| compound | case | method | remark | result |
|---|---|---|---|---|
| amorphous SiO2 with 4.1 OH/nm² | reaction O-H* + MoCl5 → O-MoCl4* + HCl at a full inhibitor layer of trimethoxy(propyl)silane (bound by Si(nPr)(OMe)3 + H* → SiC5H13O2* + CH4O; 2.8 per nm²), 1.45 nm² supercell, gas pressure 10 Pa | transition-state theory on HSE06-D3(BJ)//r2SCAN+rVV10 | not checked against measurements; a higher saddle may lie on the way; one patch of a glass that a learned potential made; the slab has a lower form; with estimated vibrations | base-10 logarithm of the unimolecular rate constant from the adsorbed state in s⁻¹ at 400 °C -10.9 |
| Mo(110), with half a layer of O in threefold hollows (2×1) | reaction SiMe3(NMe2) → SiMe3* + NMe2* (SiMe3(NMe2) = (dimethylamino)trimethylsilane), 1.12 nm² cell, gas at 10 Pa | transition-state theory on rev-vdW-DF2//r2SCAN+rVV10 | this method missed its lab check on sticking probabilities | base-10 logarithm of the unimolecular rate constant from the adsorbed state in s⁻¹ at 250 °C 6.4 |
| clean Ru(0001) | reaction [C2H3N3]* + Ru(tmm)(CO)3 → [C2H3N3]Ru(tmm)(CO)2* + CO (Ru(tmm)(CO)3 = tricarbonyl(trimethylenemethane)ruthenium) at a full inhibitor layer of 1,2,4-triazole (bound by triazole → C2H3N3*; 3.8 per nm²), less one molecule per cell,, 1.57 nm² supercell, gas pressure 10 Pa | transition-state theory on rev-vdW-DF2//r2SCAN+rVV10 | not checked against measurements; from a constrained structure, not a true saddle; the rate leaves out the wait in a deeper state, so may be far too fast; the top may be a constrained point on the way into the layer; with estimated vibrations | base-10 logarithm of the unimolecular rate constant from the adsorbed state in s⁻¹ at 250 °C 9.5 |
| amorphous Al2O3 with 7.2 OH/nm² | reaction EtI → I* + C2H5* (EtI = iodoethane), 1.11 nm² supercell, gas pressure 10 Pa | transition-state theory on HSE06-D3(BJ)//r2SCAN+rVV10 | r2SCAN+rVV10 missed its lab check on sticking probabilities; one patch of a glass that a learned potential made; other bonds change too; the slab has a lower form; with estimated vibrations | base-10 logarithm of the unimolecular rate constant from the adsorbed state in s⁻¹ at 250 °C -1.5 |
| a-Si3N4 with 4.3 NH2/nm² and 4.3 NH/nm² | reaction N-[C4H8O]* + HfCp2Me2 → N-Hf(C5H5)2Me* + [C4H8O]Me* (HfCp2Me2 = bis(cyclopentadienyl)dimethylhafnium) at a full inhibitor layer of butanal (bound by butanal → C4H8O*; 0.9 per nm²), 1.16 nm² supercell, gas pressure 10 Pa | transition-state theory on HSE06-D3(BJ)//r2SCAN+rVV10 | not checked against measurements; a structure isn't fully relaxed; from a constrained structure, not a true saddle; its edge-sharing tetrahedra may be unusually reactive; one patch of a glass that a learned potential made; the slab has a lower form; with estimated vibrations | base-10 logarithm of the unimolecular rate constant from the adsorbed state in s⁻¹ at 250 °C -34.3 |
| amorphous HfO2 with 6.7 OH per nm² | reaction O-[C4H12NSi]* + Hf(MeCp)2Me(OMe) → O-Hf(MeCp)2(OMe)* + [C4H12NSi]Me (Hf(MeCp)2Me(OMe) = methoxo(methyl)bis(methylcyclopentadienyl)hafnium) at a full inhibitor layer of bis(dimethylamino)dimethylsilane (bound by SiMe2(NMe2)2 + H* → SiC4H12N* + C2H7N; 1.7 per nm²), less one molecule per cell,, 1.19 nm² cell, gas at 10 Pa | transition-state theory on optB88-vdW//r2SCAN+rVV10 | not checked against measurements; an unconfirmed saddle; one patch of a glass that a learned potential made; other bonds change too; with estimated vibrations | base-10 logarithm of the unimolecular rate constant from the adsorbed state in s⁻¹ at 250 °C -19.5 |
| clean W(110) | reaction HfCp(NMe2)3 → Hf(C5H5)(NMe2)2* + NMe2* (HfCp(NMe2)3 = (cyclopentadienyl)tris(dimethylamido)hafnium) at a full inhibitor layer of trimethoxy(propyl)silane (bound by Si(nPr)(OMe)3 → SiC5H13O2* + CH2O* + ½ H2; 2.0 per nm²), 1.48 nm² supercell, gas pressure 10 Pa | transition-state theory on optB88-vdW//r2SCAN+rVV10 | not checked against measurements; from a constrained structure, not a true saddle; the inhibitors move aside, over an unknown barrier; with estimated vibrations | base-10 logarithm of the unimolecular rate constant from the adsorbed state in s⁻¹ at 250 °C -31.4 |
| TiN(111) with a full monolayer of O at the next-layer N lattice sites and 1/3 ML H bonded to O | reaction O-H* + MoCp2H2 → O-MoH2(C5H5)* + CpH (MoCp2H2 = bis(cyclopentadienyl)dihydridomolybdenum), 0.93 nm² supercell, gas pressure 10 Pa | transition-state theory on optB88-vdW//r2SCAN+rVV10 | r2SCAN+rVV10 missed its lab check on sticking probabilities; a higher saddle may lie on the way; a lower path may exist; with estimated vibrations | base-10 logarithm of the unimolecular rate constant from the adsorbed state in s⁻¹ at 250 °C -9.9 |
| bare Cu(111) | reaction Ru(EtCp)2 → Ru(EtCp)* + EtCp* (Ru(EtCp)2 = bis(ethylcyclopentadienyl)ruthenium), 0.88 nm² cell, gas at 10 Pa | transition-state theory on rev-vdW-DF2//r2SCAN+rVV10 | this method missed its lab check on sticking probabilities; from a constrained structure, not a true saddle; with estimated vibrations | base-10 logarithm of the unimolecular rate constant from the adsorbed state in s⁻¹ at 250 °C 4.0 |
| amorphous TiO2 with 4.1 OH/nm² | reaction O-H* + MoO2Cl2 → O-MoO2Cl* + HCl at a full inhibitor layer of aniline (bound by aniline + OH* → C6H6N* + H2O; 2.7 per nm²), less one molecule per cell,, 1.46 nm² supercell, gas pressure 10 Pa | transition-state theory on rev-vdW-DF2//r2SCAN+rVV10 | not checked against measurements; one patch of a glass that a learned potential made; with estimated vibrations | base-10 logarithm of the unimolecular rate constant from the adsorbed state in s⁻¹ at 400 °C 6.3 |
| Si(110) slab with one H adsorbed on each Si atom of the top layer | reaction Si-H* + PH2(tBu) → Si-PH2* + isobutane (PH2(tBu) = (tert-butyl)phosphine), 1.25 nm² supercell, gas pressure 10 Pa | transition-state theory on HSE06-D3(BJ)//r2SCAN+rVV10 | r2SCAN+rVV10 missed its lab check on sticking probabilities; from a constrained structure, not a true saddle; with estimated vibrations | base-10 logarithm of the unimolecular rate constant from the adsorbed state in s⁻¹ at 250 °C -22.8 |
| native oxide of Co metal (wurtzite CoO(0001) model, 5.7 bridging OH groups per nm²) | reaction [C5H7O2]* + Ru(tmm)(CO)3 → [C5H7O2]Ru(tmm)(CO)2* + CO (Ru(tmm)(CO)3 = tricarbonyl(trimethylenemethane)ruthenium) at a full inhibitor layer of acetylacetone (enol) (bound by Hacac + OH* → C5H7O2* + H2O; 2.8 per nm²), less one molecule per cell,, 1.40 nm² supercell, gas pressure 10 Pa | transition-state theory on optB88-vdW//r2SCAN+rVV10 | not checked against measurements; a higher saddle may lie on the way; this method nearly closes the oxide's gap; with estimated vibrations | base-10 logarithm of the unimolecular rate constant from the adsorbed state in s⁻¹ at 250 °C -11.7 |